DFT results

Within ωB97M-V//PBE0-D3(BJ), the gas-phase reaction GaCl2(OiPr) → GaHCl2 + Me2CO (remark: not checked against measurements) is found to have an activation enthalpy at 298 K (one step) of 115.7 kJ/mol, a Gibbs energy of activation at 298 K and 1 bar (one step) of 120 kJ/mol, a Gibbs energy of activation at 500 K and 1 bar (one step) of 122 kJ/mol and a Gibbs energy of activation at 700 K and 1 bar (one step) of 123 kJ/mol.